DFT results

* amorphous phase of InGaZnO₄ (3 K/ps quench), O atom (neighbours Ga at 1.88 Å (which has 5 O), Zn at 1.97 Å (4 O), Zn at 2.12 Å (4 O), Zn at 2.13 Å (4 O)), defect-free, quenched sample 1, 1 eV broadening, energy scale calibrated to ZnO's measured peak: r²SCAN with half a core hole (remark: not checked against measurements; a learned potential made the glass) peak cross-section of the O K-edge absorption (1st of 3 peaks) 1.36 Mb, peak cross-section of the O K-edge absorption (2nd of 3 peaks) 1.07 Mb, peak cross-section of the O K-edge absorption (3rd of 3 peaks) 0.69 Mb
* a-In–Ga–Zn–O with cation ratio In:Ga:Zn = 3:1:2, O atom (neighbours Zn at 1.96 Å (which has 4 O), Zn at 2.05 Å (4 O), In at 2.11 Å (5 O), In at 2.31 Å (6 O)), defect-free, quenched sample 1, 1 eV broadening, energy scale calibrated to ZnO's measured peak: LAK with a full core hole on r²SCAN geometries (remark: not checked against measurements; a learned potential made the glass) peak cross-section of the O K-edge absorption (1st of 4 peaks) 0.91 Mb, peak cross-section of the O K-edge absorption (2nd of 4 peaks) 0.69 Mb, peak cross-section of the O K-edge absorption (3rd of 4 peaks) 0.61 Mb, peak cross-section of the O K-edge absorption (4th of 4 peaks) 0.40 Mb
* In-Zn-O in the amorphous phase (In:Zn at. ratio 1:1), O atom (neighbours Zn at 1.94 Å (which has 4 O), In at 2.13 Å (6 O), In at 2.14 Å (6 O), Zn at 2.18 Å (5 O)), defect-free, quenched sample 2, 1 eV broadening, energy scale calibrated to ZnO's measured peak: r²SCAN with a full core hole (remark: not checked against measurements; a learned potential made the glass) peak cross-section of the O K-edge absorption (1st of 2 peaks) 0.76 Mb, peak cross-section of the O K-edge absorption (2nd of 2 peaks) 0.97 Mb
* amorphous In-Ga-Zn oxide (In:Ga:Zn = 5:1:3), O atom (neighbours Ga at 1.84 Å (which has 4 O), In at 2.09 Å (5 O), In at 2.14 Å (6 O)), defect-free, quenched sample 2, 1 eV broadening, energy scale calibrated to ZnO's measured peak: r²SCAN with a full core hole (remark: not checked against measurements; a learned potential made the glass) peak cross-section of the O K-edge absorption (1st of 3 peaks) 1.15 Mb, peak cross-section of the O K-edge absorption (2nd of 3 peaks) 0.95 Mb, peak cross-section of the O K-edge absorption (3rd of 3 peaks) 0.63 Mb
* a-In–Ga–Zn–O with cation ratio In:Ga:Zn = 2:1:2, O atom (neighbours In at 2.08 Å (which has 5 O), In at 2.11 Å (5 O), In at 2.11 Å (6 O)), defect-free, quenched sample 2, 1 eV broadening, energy scale calibrated to ZnO's measured peak: LAK with a full core hole on r²SCAN geometries (remark: not checked against measurements; a learned potential made the glass) peak cross-section of the O K-edge absorption (1st of 3 peaks) 1.00 Mb, peak cross-section of the O K-edge absorption (2nd of 3 peaks) 0.65 Mb, peak cross-section of the O K-edge absorption (3rd of 3 peaks) 0.71 Mb
* a-In–Ga–Zn–O with cation ratio In:Ga:Zn = 1:1:4, mean spectrum of 8 random O atoms, defect-free, quenched sample 4, 1 eV broadening, energy scale calibrated to ZnO's measured peak: LAK with a full core hole on r²SCAN geometries (remark: not checked against measurements; a learned potential made the glass) peak cross-section of the O K-edge absorption (1st of 2 peaks) 0.90 Mb, peak cross-section of the O K-edge absorption (2nd of 2 peaks) 0.87 Mb
* a-In–Ga–Zn–O with cation ratio In:Ga:Zn = 1:2:1, O atom (neighbours Ga at 1.82 Å (which has 4 O), Zn at 1.93 Å (4 O), In at 2.18 Å (6 O), Zn at 2.37 Å (5 O)), defect-free, quenched sample 3, 1 eV broadening, energy scale calibrated to ZnO's measured peak: r²SCAN with a full core hole (remark: not checked against measurements; a learned potential made the glass) peak cross-section of the O K-edge absorption (1st of 4 peaks) 0.83 Mb, peak cross-section of the O K-edge absorption (2nd of 4 peaks) 0.85 Mb, peak cross-section of the O K-edge absorption (3rd of 4 peaks) 1.01 Mb, peak cross-section of the O K-edge absorption (4th of 4 peaks) 0.36 Mb
* amorphous In2O3, O atom (neighbours In at 2.02 Å (which has 5 O), In at 2.15 Å (6 O), In at 2.17 Å (5 O)), defect-free, quenched sample 2, 1 eV broadening, energy scale calibrated to ZnO's measured peak: r²SCAN with half a core hole (remark: not checked against measurements; a learned potential made the glass) peak cross-section of the O K-edge absorption (1st of 3 peaks) 1.20 Mb, peak cross-section of the O K-edge absorption (2nd of 3 peaks) 0.68 Mb, peak cross-section of the O K-edge absorption (3rd of 3 peaks) 0.64 Mb
* a-In–Ga–Zn–O with cation ratio In:Ga:Zn = 1:3:2, O atom (neighbours Ga at 1.84 Å (which has 4 O), Ga at 1.88 Å (5 O), In at 2.15 Å (6 O)), defect-free, quenched sample 3, 1 eV broadening, energy scale calibrated to ZnO's measured peak: r²SCAN with a full core hole (remark: not checked against measurements; a learned potential made the glass) peak cross-section of the O K-edge absorption (1st of 2 peaks) 1.05 Mb, peak cross-section of the O K-edge absorption (2nd of 2 peaks) 1.02 Mb
* amorphous In-Ga-Zn oxide (In:Ga:Zn = 3:1:1), O atom (neighbours In at 2.08 Å (which has 6 O), In at 2.17 Å (5 O), In at 2.18 Å (4 O); 2.82 Å from the defect) at an O vacancy (charge 0; the missing O was bonded to 3 In; nearest metals In at 1.9 Å, In at 1.9 Å, In at 2.0 Å, Ga at 3.5 Å and In at 3.8 Å), 1 eV broadening, energy scale calibrated to ZnO's measured peak: r²SCAN with a full core hole (remark: not checked against measurements; a learned potential made the glass) peak cross-section of the O K-edge absorption (1st of 4 peaks) 0.91 Mb, peak cross-section of the O K-edge absorption (2nd of 4 peaks) 0.74 Mb, peak cross-section of the O K-edge absorption (3rd of 4 peaks) 0.50 Mb, peak cross-section of the O K-edge absorption (4th of 4 peaks) 0.40 Mb